Calculated properties

We ran DFT (r2SCAN) on MnPd2Ag [P4/mmm] and found that its avg. Bader charge (Mn) is 0.93 e, its avg. Bader charge (Pd) is -0.43 e and its avg. Bader charge (Ag) is -0.06 e.
When Ti2AgC [P63/mmc] is calculated with DFT (r2SCAN), the volume magnetization μ0M is 0.11 T and the spin polarization at the Fermi level is -32 %.
We ran r2SCAN shifted to the HSE06 gap on Sr4PdO6 [R-3c] and found that its energy at which direct absorption first reaches 1 per micrometre is 3.62 eV, its theoretical offset of the absorption onset above the band gap is 0.29 eV, its energy at which direct absorption first reaches 10 per micrometre is 3.89 eV, its α_direct at λ = 589 nm is 0.00 per μm and its photovoltaic efficiency limit of a 0.5 μm film from direct optical transitions is 0.9 %.
We ran DFT (r2SCAN) on La2Pt3CuSb4 [P-4m2] and found that its resistivity–mean free path product along the worst axis is 44.5 ×10⁻¹⁶ Ω m².